| Formula | System | Method | Remark | Thermochemical threshold at 0 K [eV] |
|---|---|---|---|---|
| gas-phase dissociative electron attachment e⁻ + Pd(OH)(Me-amd) → Pd(Me-amd)⁻ (rearranged) + OH | Me-amd: N,N'-dimethylacetamidinato | ωB97M-V//ωB97X-D3(BJ) | not checked against measurements | 1.64 |
| the gas-phase dissociative ionization e⁻ + Ta(NMe2)2 → Ta(NMe2) + NMe2⁺ (rearranged) + 2 e⁻ | - | B2GP-PLYP-D3(BJ)//ωB97X-D3(BJ) | not checked against measurements; spin-contaminated | 9.81 |
| gas-phase dissociative electron attachment e⁻ + W(C2Me2)(CO)5 → W(C2Me2)(CO)4⁻ + CO | C2Me2: 2-butyne | PBE0-D3(BJ)//ωB97X-D3(BJ) | not checked against measurements | -0.16 |
| gas-phase loss of neutral pyridine from Ru(CO)4(py) on electron-impact ionization, giving Ru(CO)4⁺ and 2 outgoing electrons | py: pyridine | PBE0-D3(BJ)//ωB97X-D3(BJ) | not checked against measurements | 8.53 |
| gas-phase dissociative electron attachment e⁻ + IrCp(vtms)(CO) → IrCp(CO)⁻ + SiMe3(vinyl) | vtms: vinyltrimethylsilane | PBE0-D3(BJ)//ωB97X-D3(BJ) | not checked against measurements | 1.24 |
| gas-phase dissociative ionization e⁻ + AlCl2(OSiMe3) → AlCl(OSiMe3)⁺ (rearranged) + Cl + 2 e⁻ | - | CCSD(T)//ωB97X-D3(BJ) | not checked against measurements | 11.87 |
| gas-phase dissociative electron attachment e⁻ + Zr(OMe)4(NHMe2) → Zr(OMe)4⁻ + HNMe2 | - | ωB97M-V//ωB97X-D3(BJ) | not checked against measurements | 1.25 |
| gas-phase dissociative ionization e⁻ + PhNMe2 → Ph + NMe2⁺ (rearranged) + 2 e⁻ | parent molecule: N,N-dimethylaniline | B2GP-PLYP-D3(BJ)//ωB97X-D3(BJ) | this method's mean absolute error is over its lab check's limit | 9.73 |